Simulation summary

- otherwise H-passivated Si(001)-(2×1) surface, band of the C-Si stretch of SiH2 bonded to C and Cl (mixed with the skeletal bend at C bonded to four Si; one mode per cell) at the reacting site after the step SiH2Cl2(g) → SiH2Cl* + Cl* (at the two atoms of one dimer (bare Si and bare C)), A_cell = 2.4 nm²: rev-vdW-DF2 (remark: not checked against measurements; the product may have lower forms) infrared intensity (per cell, field normal to the surface) 46 km/mol